Computed values

LAK ΔSCF on r2SCAN geometries gives an In atom (with a share of the trapped electrons; neighbours O at 2.11, 2.15, 2.17 and 2.18 Å; nearest metal Ga at 3.03 Å; 1.98 Å from the defect) at an O vacancy (charge 0; the missing O was bonded to 2 In and 1 Ga; nearest metals Ga at 1.7 Å, In at 2.0 Å, In at 2.5 Å, Zn at 2.9 Å and In at 3.0 Å) in amorphous InGaZnO4 cooled from the melt at 270 K/ps (remark: not checked against measurements; a learned potential made the glass) an E_B(In 3d) − ⟨E_B(In 3d, defect-free film)⟩ of -0.32 eV.
LAK ΔSCF on r2SCAN geometries gives an In atom (with a share of the trapped electrons; neighbours O at 2.11, 2.17, 2.28 and 2.58 Å; nearest metal In at 2.79 Å; 2.97 Å from the defect) at an O vacancy holding one H (charge -1; as H on metal; the missing O was bonded to 3 In and 1 Ga; nearest metals Ga at 1.6 Å, In at 2.3 Å, In at 2.6 Å, In at 3.0 Å and In at 3.6 Å) in non-crystalline In-Ga oxide of metal composition In:Ga = 3:1 (remark: not checked against measurements; a learned potential made the glass; it may ionize in a larger cell; metals trap two of the electrons, and in HSE06 such forms are almost never as stable as charge +1; without the cell's charged background, about 0.2 eV higher per unit of positive charge) an E_B(In 3d) − ⟨E_B(In 3d, defect-free film)⟩ of -0.57 eV.
LAK ΔSCF on r2SCAN geometries predicts that an In atom (neighbours O at 2.09, 2.10 and 2.17 Å; H at 1.75 Å; nearest metal In at 3.42 Å; 1.75 Å from the defect) at interstitial H (charge -1; as H on metal; nearest metals In at 1.7 Å, In at 3.1 Å, In at 3.2 Å, Ga at 3.4 Å and Ga at 3.5 Å) in amorphous indium gallium zinc oxide with an atomic ratio of In:Ga:Zn = 2:2:1 (remark: not checked against measurements; a learned potential made the glass; usually not the lowest form at this charge; includes a lasting rearrangement of the glass; without the cell's charged background, about 0.2 eV higher per unit of positive charge) has an E_B(In 3d) − ⟨E_B(In 3d, defect-free film)⟩ of -0.08 eV.
r2SCAN ΔSCF predicts that the metal atom (of those within 4 Å) whose 1s level changes most at interstitial H (charge +1) in amorphous indium gallium zinc oxide with an atomic ratio of In:Ga:Zn = 4:2:3 (remark: not checked against measurements; a learned potential made the glass; without the cell's charged background, about 0.2 eV higher per unit of positive charge; some sites aren't minima in HSE06; some sites include a lasting rearrangement of the glass) has an In 3d binding energy minus its mean value in the defect-free film (averaged over 9 In sites) of 0.14 eV, a lowest In 3d binding energy shift among 9 In sites with respect to the In average in the defect-free film of -0.42 eV, a ΔBE(In 3d) relative to the In mean in the defect-free film (max of 9 In sites) of 0.39 eV, a ΔE_B(In 3d) relative to the In average in the defect-free film (mean of the 5 sites coordinated to 5 O) of 0.14 eV and a ΔE_B(In 3d) relative to the In average in the defect-free film (mean of the 3 sites coordinated to 6 O) of 0.06 eV.
LAK ΔSCF on r2SCAN geometries predicts that an In atom (neighbours O at 2.07, 2.12, 2.12 and 2.28 Å; H at 1.98 and 2.10 Å; nearest metal Zn at 3.14 Å; 1.98 Å from the defect) at an O vacancy holding two H (charge 0; as two H on metals; the missing O was bonded to 3 In; nearest metals In at 2.0 Å, In at 2.1 Å, In at 2.3 Å, In at 2.8 Å and In at 3.3 Å) in non-crystalline In-Zn oxide of metal composition In:Zn = 5:1 (remark: not checked against measurements; a learned potential made the glass) has an E_B(In 3d) − ⟨E_B(In 3d, defect-free film)⟩ of 0.27 eV.
HSE06 ΔSCF on r2SCAN geometries gives an In atom (neighbours O at 2.08, 2.10, 2.12, 2.18 and 2.19 Å; nearest metal Zn at 3.04 Å) in amorphous indium gallium zinc oxide with an atomic ratio of In:Ga:Zn = 3:1:2 (pristine structure from quench run 6) (remark: not checked against measurements; a learned potential made the glass) an E_B(In 3d) − ⟨E_B(In 3d, defect-free film)⟩ of -0.13 eV.
r2SCAN ΔSCF gives an In atom (neighbours O at 2.08, 2.20, 2.22, 2.25 and 2.46 Å; H at 1.79 Å; nearest metal Zn at 2.87 Å; 1.79 Å from the defect) at interstitial H (charge -1; as H on metal; nearest metals In at 1.8 Å, Zn at 1.9 Å, Ga at 2.7 Å, In at 2.9 Å and In at 3.3 Å) in amorphous indium gallium zinc oxide with an atomic ratio of In:Ga:Zn = 3:1:1 (remark: not checked against measurements; a learned potential made the glass; usually not the lowest form at this charge; without the cell's charged background, about 0.2 eV higher per unit of positive charge) an E_B(In 3d) − ⟨E_B(In 3d, defect-free film)⟩ of -0.33 eV.
HSE06 ΔSCF on r2SCAN geometries gives an In atom (with a share of the trapped electrons; neighbours O at 2.04, 2.18, 2.19 and 2.50 Å; nearest metal Ga at 2.94 Å; 4.62 Å from the defect) at an O vacancy holding one H (charge -1; as H on metal; the missing O was bonded to 2 In and 2 Ga; nearest metals In at 2.0 Å, In at 2.3 Å, Ga at 2.3 Å, Ga at 2.3 Å and In at 2.9 Å) in amorphous In-Ga-Zn oxide (In:Ga:Zn = 3:2:1) (remark: not checked against measurements; a learned potential made the glass; it may ionize in a larger cell; metals trap two of the electrons, and in HSE06 such forms are almost never as stable as charge +1; without the cell's charged background, about 0.2 eV higher per unit of positive charge) an E_B(In 3d) − ⟨E_B(In 3d, defect-free film)⟩ of -1.05 eV.
LAK ΔSCF on r2SCAN geometries predicts that an In atom (neighbours O at 2.11, 2.16, 2.16, 2.33 and 2.37 Å; H at 1.81 Å; nearest metal Zn at 3.00 Å; 1.81 Å from the defect) at interstitial H (charge -1; as H on metal; nearest metals In at 1.8 Å, In at 2.0 Å, In at 3.0 Å, Ga at 3.0 Å and Zn at 3.2 Å) in amorphous indium gallium zinc oxide with an atomic ratio of In:Ga:Zn = 2:1:2 (remark: not checked against measurements; a learned potential made the glass; usually not the lowest form at this charge; without the cell's charged background, about 0.2 eV higher per unit of positive charge) has an E_B(In 3d) − ⟨E_B(In 3d, defect-free film)⟩ of -0.16 eV.
LAK ΔSCF on r2SCAN geometries gives an In atom (neighbours O at 2.13, 2.17, 2.18, 2.23, 2.24 and 2.30 Å; nearest metal In at 3.17 Å) in amorphous indium gallium zinc oxide with an atomic ratio of In:Ga:Zn = 4:1:1 (pristine structure from quench run 2) (remark: not checked against measurements; a learned potential made the glass) an E_B(In 3d) − ⟨E_B(In 3d, defect-free film)⟩ of 0.05 eV.
HSE06 ΔSCF on r2SCAN geometries predicts that an In atom (with a share of the trapped electrons; neighbours O at 2.16, 2.24 and 2.33 Å; nearest metal Zn at 2.65 Å; 4.11 Å from the defect) at an O vacancy holding one H (charge -1; as H on metal; the missing O was bonded to 1 Ga and 3 Zn; nearest metals Ga at 1.7 Å, Zn at 2.0 Å, Zn at 2.5 Å, Zn at 2.6 Å and Zn at 3.3 Å) in amorphous indium gallium zinc oxide with an atomic ratio of In:Ga:Zn = 1:1:4 (remark: not checked against measurements; a learned potential made the glass; it may ionize in a larger cell; metals trap two of the electrons, and in HSE06 such forms are almost never as stable as charge +1; includes a lasting rearrangement of the glass; without the cell's charged background, about 0.2 eV higher per unit of positive charge) has an E_B(In 3d) − ⟨E_B(In 3d, defect-free film)⟩ of -0.37 eV.
r2SCAN ΔSCF gives an In atom (neighbours O at 2.12, 2.16, 2.19 and 2.32 Å; H at 1.82 Å; nearest metal Zn at 3.06 Å; 1.82 Å from the defect) at an O vacancy holding one H (charge +1; as H on metal; the missing O was bonded to 3 In; nearest metals In at 2.1 Å, In at 2.2 Å, In at 2.9 Å, In at 3.5 Å and Zn at 3.6 Å) in non-crystalline In-Zn oxide of metal composition In:Zn = 1:5 (remark: not checked against measurements; a learned potential made the glass; without the cell's charged background, about 0.2 eV higher per unit of positive charge) an E_B(In 3d) − ⟨E_B(In 3d, defect-free film)⟩ of 0.28 eV.
LAK ΔSCF on r2SCAN geometries predicts that an In atom (with a share of the trapped electrons; neighbours O at 2.16, 2.23, 2.34 and 2.62 Å; nearest metal Zn at 2.73 Å; 3.13 Å from the defect) at interstitial H (charge -1; as a hydroxyl; nearest metals Zn at 2.4 Å, Ga at 2.6 Å, Ga at 2.7 Å, Zn at 3.0 Å and Ga at 3.0 Å) in amorphous indium gallium zinc oxide with an atomic ratio of In:Ga:Zn = 1:1:2 (remark: not checked against measurements; a learned potential made the glass; metals trap two of the electrons, and in HSE06 such forms are almost never as stable as charge +1; without the cell's charged background, about 0.2 eV higher per unit of positive charge) has an E_B(In 3d) − ⟨E_B(In 3d, defect-free film)⟩ of -0.19 eV.
HSE06 ΔSCF predicts that an In atom (bonded to 4 O at 2.07 to 2.42 Å and 1 N at 2.10 Å; bonded to the added N; 2.3 Å into the amorphous In2O3 from the interface) at an O vacancy with added NH (charge 0; 1.0 Å into the amorphous In2O3 from the interface) in a stack of amorphous HfO2 film on amorphous In2O3 (remark: atoms' shifts narrowly missed their lab check; one small model of the interface) has a ΔE_B(In 3d) referenced to the average line position inside the a-In2O3 layer without the defect of -0.36 eV.
r2SCAN ΔSCF on HSE06 geometries predicts that an In atom (bonded to 5 O at 2.10 to 2.25 Å; 0.7 Å into the amorphous In3GaZn2O8 from the interface) in a stack of amorphous Al2O3 film on amorphous In3GaZn2O8 (remark: atoms' shifts narrowly missed their lab check; one small model of the interface) has an E_B − ⟨E_B⟩ for In 3d (average taken inside the amorphous In3GaZn2O8) of 0.64 eV.
HSE06 ΔSCF predicts that an In atom (bonded to 6 O at 2.09 to 2.37 Å; 4.6 Å into the amorphous InGaZnO4 from the interface) in a stack of amorphous Al2O3 film on amorphous InGaZnO4 (remark: atoms' shifts narrowly missed their lab check; one small model of the interface) has an E_B − ⟨E_B⟩ for In 3d (average taken inside the amorphous InGaZnO4) of 0.24 eV.
HSE06 ΔSCF on r2SCAN geometries gives an In atom (with a share of the trapped electrons; neighbours O at 2.07, 2.17 and 2.18 Å; nearest metal In at 2.97 Å; 4.15 Å from the defect) at interstitial H (charge -1; as a hydroxyl; nearest metals Zn at 2.4 Å, Zn at 2.5 Å, In at 2.6 Å, In at 2.8 Å and In at 3.0 Å) in amorphous indium gallium zinc oxide with an atomic ratio of In:Ga:Zn = 2:1:1 (remark: not checked against measurements; a learned potential made the glass; metals trap two of the electrons, and in HSE06 such forms are almost never as stable as charge +1; without the cell's charged background, about 0.2 eV higher per unit of positive charge) an E_B(In 3d) − ⟨E_B(In 3d, defect-free film)⟩ of -0.43 eV.
HSE06 ΔSCF on r2SCAN geometries gives an In atom (neighbours O at 2.10, 2.15, 2.20, 2.21, 2.22 and 2.23 Å; nearest metal In at 3.20 Å; 2.76 Å from the defect) at interstitial H (charge +1; as a hydroxyl; nearest metals In at 2.5 Å, In at 2.5 Å, In at 2.6 Å, In at 2.7 Å and In at 2.8 Å) in In2O3 (amorphous) (remark: not checked against measurements; a learned potential made the glass; without the cell's charged background, about 0.2 eV higher per unit of positive charge) an E_B(In 3d) − ⟨E_B(In 3d, defect-free film)⟩ of -0.14 eV.
r2SCAN ΔSCF gives an In atom (with a share of the trapped electrons; neighbours O at 2.11, 2.21, 2.30 and 2.38 Å; nearest metal Zn at 2.86 Å; 1.42 Å from the defect) at an O vacancy holding one H (charge -1; as H on metal; the missing O was bonded to 1 In and 3 Zn; nearest metals In at 1.4 Å, Zn at 1.8 Å, Zn at 2.1 Å, Zn at 2.7 Å and Zn at 3.3 Å) in non-crystalline In-Zn oxide of metal composition In:Zn = 1:3 (remark: not checked against measurements; a learned potential made the glass; it may ionize in a larger cell; metals trap two of the electrons, and in HSE06 such forms are almost never as stable as charge +1; without the cell's charged background, about 0.2 eV higher per unit of positive charge) an E_B(In 3d) − ⟨E_B(In 3d, defect-free film)⟩ of -0.54 eV.
HSE06 ΔSCF on r2SCAN geometries predicts that an In atom (with a share of the trapped electrons; neighbours O at 2.15, 2.19, 2.20, 2.20 and 2.50 Å; nearest metal In at 2.78 Å; 3.6 Å from the defect) at interstitial H (charge -1; as a hydroxyl; nearest metals Ga at 2.5 Å, In at 2.7 Å, Ga at 2.8 Å, In at 3.1 Å and Ga at 3.3 Å) in non-crystalline In-Ga oxide of metal composition In:Ga = 1:1 (remark: not checked against measurements; a learned potential made the glass; it may ionize in a larger cell; metals trap two of the electrons, and in HSE06 such forms are almost never as stable as charge +1; includes a lasting rearrangement of the glass; without the cell's charged background, about 0.2 eV higher per unit of positive charge) has an E_B(In 3d) − ⟨E_B(In 3d, defect-free film)⟩ of -0.66 eV.
HSE06 ΔSCF predicts that an In atom (bonded to 6 O at 2.07 to 2.38 Å; 4.7 Å into the amorphous In3GaZn2O8 from the interface) in a stack of amorphous HfO2 film on amorphous In3GaZn2O8 (remark: atoms' shifts narrowly missed their lab check; one small model of the interface) has an E_B − ⟨E_B⟩ for In 3d (average taken inside the amorphous In3GaZn2O8) of 0.10 eV.
HSE06 ΔSCF on r2SCAN geometries gives an In atom (with a share of the trapped electrons; neighbours O at 2.09, 2.25 and 2.32 Å; H at 2.21 Å; nearest metal In at 2.88 Å; 1.92 Å from the defect) at an O vacancy holding one H (charge -1; as H on metal; the missing O was bonded to 3 In; nearest metals In at 1.9 Å, In at 2.2 Å, In at 2.4 Å, In at 2.5 Å and Ga at 3.6 Å) in amorphous indium gallium zinc oxide with an atomic ratio of In:Ga:Zn = 5:1:6 (remark: not checked against measurements; a learned potential made the glass; it may ionize in a larger cell; metals trap two of the electrons, and in HSE06 such forms are almost never as stable as charge +1; includes a lasting rearrangement of the glass; without the cell's charged background, about 0.2 eV higher per unit of positive charge) an E_B(In 3d) − ⟨E_B(In 3d, defect-free film)⟩ of -0.15 eV.
PBEsol ΔSCF on r2SCAN geometries predicts that Si on P's site in zinc-blende InP (F-43m) (charge -1, atom: In with 1 Si at 2.53 Å and 3 P at 2.58 Å, 2.5 Å from the defect) (remark: such values missed their lab check, which had only other elements; one k-point can split like atoms by about 0.3 eV) has an In 3d BE shift vs. pristine crystal of -0.57 eV.
HSE06 ΔSCF gives an In atom (bonded to 3 As at 2.67 to 2.72 Å and 1 In at 3.08 Å; 2.2 Å from the defect's centre; 6.1 Å into the In0.5Ga0.5As from the interface) at an As vacancy (charge +1; 4.8 Å into the In0.5Ga0.5As from the interface) in a stack of Al2O3 on cation-terminated In0.5Ga0.5As(001) (remark: atoms' shifts narrowly missed their lab check; one small model of the interface; the alloy is an ordered stand-in) a shift in the indium 3d core-electron binding energy from its mean inside the pristine In0.5Ga0.5As of 0.24 eV.
LAK ΔSCF on r2SCAN geometries gives an In atom (neighbours O at 2.04, 2.06, 2.13, 2.15 and 2.27 Å; nearest metal In at 3.17 Å; 2.32 Å from the defect) at interstitial H (charge +1; as a hydroxyl; nearest metals In at 2.3 Å, In at 2.5 Å, In at 2.6 Å, Ga at 2.6 Å and In at 3.2 Å) in amorphous indium gallium zinc oxide with an atomic ratio of In:Ga:Zn = 5:1:3 (remark: not checked against measurements; a learned potential made the glass; without the cell's charged background, about 0.2 eV higher per unit of positive charge) an E_B(In 3d) − ⟨E_B(In 3d, defect-free film)⟩ of 0.35 eV.
r2SCAN ΔSCF gives an In atom (neighbours O at 2.02, 2.03 and 2.06 Å; H at 1.79 Å; nearest metal Ga at 3.37 Å; 1.79 Å from the defect) at an O vacancy holding one H (charge +1; as H on metal; the missing O was bonded to 3 In; nearest metals In at 1.8 Å, In at 2.2 Å, In at 2.3 Å, In at 3.2 Å and In at 3.6 Å) in amorphous indium gallium zinc oxide with an atomic ratio of In:Ga:Zn = 10:1:1 (remark: not checked against measurements; a learned potential made the glass; without the cell's charged background, about 0.2 eV higher per unit of positive charge) an E_B(In 3d) − ⟨E_B(In 3d, defect-free film)⟩ of 0.63 eV.
HSE06 ΔSCF on r2SCAN geometries gives an In atom (with a share of the trapped electrons; neighbours O at 2.12, 2.13, 2.17, 2.23 and 2.28 Å; nearest metal Zn at 2.82 Å; 2.1 Å from the defect) at an O vacancy (charge 0; the missing O was bonded to 3 In and 1 Zn; nearest metals Zn at 1.9 Å, In at 2.1 Å, In at 2.2 Å, In at 2.7 Å and Zn at 3.3 Å) in non-crystalline In-Zn oxide of metal composition In:Zn = 1:1 (remark: not checked against measurements; a learned potential made the glass; the structure isn't a minimum in HSE06; it may ionize in a larger cell) an E_B(In 3d) − ⟨E_B(In 3d, defect-free film)⟩ of -0.43 eV.